| crystal | functional | remark | formation energy (against Ru(s), CH4(g), HCl(g) and H2(g)) [eV] |
|---|---|---|---|
| adsorbed Ru(C2H5)Cl3 on Al/Ru-terminated RuAl(110) | r²SCAN+rVV10//rev-vdW-DF2 | the same calculation in rev-vdW-DF2 missed its lab check; the slab's lower magnetic state isn't used | -2.16 |